[r2SCAN] Al₂GeO₄ (space group Ama2, #40): largest Pockels coefficient = 2.99 pm/V, largest n3r = 17.2 pm/V, largest n3r over the permittivity along the field = 1.99 pm/V
[r²SCAN and r²SCAN+rVV10] minyulite (KAl₂(PO₄)₂F·4H₂O): largest Pockels coefficient = 2.20 pm/V, largest n3r = 8.03 pm/V, largest n3r over the permittivity along the field = 1.27 pm/V
[r2SCAN] Ag₂ZnSiS₄ (space group Pmn2₁, #31): largest Pockels coefficient = 2.72 pm/V, largest n3r = 40.0 pm/V, largest n3r over the permittivity along the field = 4.59 pm/V
[r²SCAN and r²SCAN+rVV10] ZnIn₂Se₄ (space group P4̄2m, #111): largest Pockels coefficient = 4.79 pm/V, largest n3r = 86.6 pm/V, largest n3r over the permittivity along the field = 8.18 pm/V
[r²SCAN and r²SCAN+rVV10] NH₄Be₂(BO₃)F₂ (space group R3, #146): largest Pockels coefficient = 1.15 pm/V, largest n3r = 3.94 pm/V, largest n3r over the permittivity along the field = 0.72 pm/V
[r2SCAN] Ta₃AsP₆O₂₄ (space group R3, #146): largest Pockels coefficient = 7.69 pm/V, largest n3r = 44.6 pm/V, largest n3r over the permittivity along the field = 2.61 pm/V
[r²SCAN and r²SCAN+rVV10] SiSeS (space group Ima2): largest Pockels coefficient = 0.57 pm/V, largest n3r = 4.26 pm/V, largest n3r over the permittivity along the field = 1.03 pm/V
[r2SCAN] Ag3WO3F3 (space group R3): largest Pockels coefficient = 7.06 pm/V, largest n3r = 48.9 pm/V, largest n3r over the permittivity along the field = 3.43 pm/V